| Crystal | Space group | System | Functional | Remark | Result |
|---|---|---|---|---|---|
| ordered AlSe0.2S0.8 | Immm | on the lattice of Sc5SeS4 | DFT (LDA) | - | mean density of states in a window of roughly ±0.2 eV centred on E_F 0.433 states/eV per atom |
| C10H8BCl2N2 | P-1 | - | BEEF-vdW | - | formation energy -0.2 eV/atom |
| D022-MgAl3 | - | - | PET-OMat-S (machine-learned potential) | - | atomic volume 18 Å3/atom |
| NiOF3 | C2/m | -0.8% uniaxial strain along [010] | DFT-r2SCAN | - | magnetic moment per atom 0.4 Bohr magnetons per atom |
| cubic double perovskite strontium aluminum tantalate | - | +2% uniaxial strain along [110] | TPSSh | - | theoretical direct gap E_g,dir 4.487 eV; median of the optical transition energies 10.26 eV |
| W2N3I3 | Pm | - | MACE-MPA-0 (machine-learned potential) | doubtful: it includes the strain energy of another functional's geometry | formation energy -0.1 eV/atom |
| Ti2Ni4CdGa | P4/mmm | - | DFT-HSE06 | - | theoretical electronic band gap 0.0 eV |
| Ta2SnS4Se2 | P3m1 | - | rVV10 | - | formation energy -0.7 eV/atom |